Calculated properties

According to r²SCAN+rVV10, monoclinic SnZn₃O₂F₆ [P2/m] has an energy of formation of -2.43 eV per atom.

According to r2SCAN, triclinic Sn₁₁HfCa₁₈O₄₂ [P1] has a net moment of 0.00 μB per atom.